Simulation summary

crystal	case	functional	remark	result
Si(111) surface with each topmost Si atom bonded to one H atom	etch step (*Si)GeBr3 + H2O(g) → *SiH + GeBr3(OH)(g) (H2O breaking the last Ge-Si back bond), computational cell spanning 1.15 nm² in the surface plane	rev-vdW-DF2//r2SCAN+rVV10	not checked against measurements	E$_{ads}$ = E(surface + reactant) − E(surface) − E(reactant) -0.24 eV; E(separated products) − E(separated reactants) 0.67 eV; final-state energy relative to the separated reactants (products still adsorbed) 0.31 eV; E$_{des}$ of the gaseous product 0.36 eV
α-cristobalite SiO$_{2}$(101) surface with a coverage of 4.9 F/nm²	etch step (*O)3SiF + HCl(g) → (*O)2SiClF + *OH (HCl breaking the Si-O back bond), computational cell spanning 1.63 nm² in the surface plane	rev-vdW-DF2//r2SCAN+rVV10	not checked against measurements	E$_{ads}$ = E(surface + reactant) − E(surface) − E(reactant) -0.18 eV; relative energy of the product (separated reactants = 0) 0.81 eV; reaction energy ΔE at the best site identified (product minus isolated reactants) 0.15 eV